Task: estimate the ωB97M-V//ωB97X-D3(BJ) result for the gas-phase dissociative electron attachment e⁻ + Si(OMe)3(StBu) → Si(OMe)3⁻ + StBu (remark: not checked against measurements).
Answer: thermochemical onset at 0 K 2.62 eV

Task: estimate the r²SCAN-D4//ωB97X-D3(BJ) result for the gas-phase dissociative ionization e⁻ + WF6(NHMe2) → WF6⁺ + HNMe2 + 2 e⁻ (remark: not checked against measurements).
Answer: thermochemical onset at 0 K 14.42 eV

Q: What does CCSD(T)//ωB97X-D3(BJ) give for the gas-phase dissociative ionization e⁻ + SiMe(OMe)3 → Si(OMe)3⁺ + CH3 + 2 e⁻ (remark: not checked against measurements)?
A: The thermochemical onset at 0 K is 10.18 eV.

Task: estimate the ωB97M-V//ωB97X-D3(BJ) result for the gas-phase DEA reaction CCl<sub>3</sub>Br + e⁻ → CCl<sub>2</sub>Br + Cl⁻ (remark: not checked against measurements).
Answer: thermochemical onset at 0 K -0.66 eV

Q: What does ωB97M-V//ωB97X-D3(BJ) give for the gas-phase DEA reaction RhOF<sub>2</sub> + e⁻ → RhF<sub>2</sub> + O⁻ (remark: not checked against measurements; unsure, as CCSD(T) disagrees)?
A: The thermochemical onset at 0 K is 1.32 eV.

Task: estimate the B2GP-PLYP-D3(BJ)//ωB97X-D3(BJ) result for the gas-phase dissociative ionization e⁻ + Ta(O)Me2 → TaMe2⁺ + O + 2 e⁻ (remark: not checked against measurements).
Answer: thermochemical onset at 0 K 14.99 eV

Q: What does PBE0-D3(BJ)//ωB97X-D3(BJ) give for the gas-phase ion-pair formation e⁻ + PtMe(cod) → PtMe⁻ + cod⁺ + e⁻ (cod: 1,5-cyclooctadiene) (remark: not checked against measurements)?
A: The thermochemical onset at 0 K is 9.21 eV.

Task: estimate the PBE0-D3(BJ)//ωB97X-D3(BJ) result for the gas-phase dissociative electron attachment e⁻ + PbMe2 → PbMe + CH3⁻ (remark: not checked against measurements).
Answer: thermochemical onset at 0 K 1.91 eV

Task: estimate the B2GP-PLYP-D3(BJ)//ωB97X-D3(BJ) result for the gas-phase dissociative electron attachment e⁻ + ZnMe2(OMe2) → ZnMe(OMe2)⁻ (as loosely held pieces) + CH3 (remark: not checked against measurements).
Answer: thermochemical onset at 0 K 2.39 eV

Q: What does ωB97M-V//ωB97X-D3(BJ) give for the gas-phase dissociative electron attachment e⁻ + PH2(OSiMe3) → PH(OSiMe3) + H⁻ (remark: not checked against measurements)?
A: The thermochemical onset at 0 K is 2.49 eV.

Q: What does PBE0-D3(BJ)//ωB97X-D3(BJ) give for the gas-phase dissociative electron attachment e⁻ + TaMe5 → TaMe4⁻ + CH3 (remark: not checked against measurements)?
A: The thermochemical onset at 0 K is 2.18 eV.

Task: estimate the PBE0-D3(BJ)//ωB97X-D3(BJ) result for the gas-phase dissociative electron attachment e⁻ + W(C2Me2)(CO)4 → W(CO)4⁻ + MeC≡CMe (C2Me2: 2-butyne) (remark: not checked against measurements).
Answer: thermochemical onset at 0 K 0.50 eV